{"formula": "bare (001) surface of C54-TiSi2", "case": "N atom (bonded to H, C and Si, and to Si of the surface) of intact adsorbed SiH2(NHtBu)2, coverage 0.64 per nm²", "xc": "r2SCAN+rVV10", "remark": "the thin slab distorts; the surface is metastable, as it has a lower form; at best metastable, as a reacted form is lower", "d_N-H [angstrom]": 1.02, "d_N-C [angstrom]": 1.50, "d_N-Si [angstrom]": 1.84, "adsorbate–surface N–Si bond length [angstrom]": 2.05, "height h above the top non-H atom of the adsorbate-free slab [angstrom]": 2.2}
{"formula": "the gas-phase protolysis Hf(CH3O)3F + CH3OH → Hf(CH3O)4 + HF", "xc": "ωB97M-V//ωB97X-D3(BJ)", "remark": "this method missed its lab check on activation energies; the saddle lies below the separated products", "298 K activation enthalpy for the singlet channel measured from the separated-reactant asymptote [kJ mol⁻¹]": 3.0}
{"formula": "Sr-doped monoclinic ZrO2 (P21/c) with 3.12% of cation sites doped, charge-compensating O vacancies on 1.56% of O sites and uncompensated O vacancies on a further 3.12%", "case": "stress-free, one quasi-random Zr31SrO61 cell", "xc": "DFT-PBEsol", "remark": "not checked against measurements", "smallest of the three pseudocubic lattice parameters [angstrom]": 5.126, "middle pseudocubic lattice parameter [angstrom]": 5.222, "pseudocubic long-axis length [angstrom]": 5.284}
{"formula": "monoclinic HfO2", "case": "Ta replacing Hf adjacent to S replacing O, charge 0, spin 1/2, on the O site with 3 Hf at a mean 2.08 Å, about C1 symmetry, nucleus: Hf with 7 O at 2.04 to 2.24 Å, 3.35 Å from the atom with the most spin", "xc": "r2SCAN on HSE06 geometries", "remark": "hardly checked against measurements for such a metal; the isotropic part lacks core polarization", "¹⁷⁷Hf Fermi contact hyperfine interaction [MHz]": 17.2, "¹⁷⁷Hf anisotropic hyperfine parameter b (A∥ = a + 2b) [MHz]": -0.43}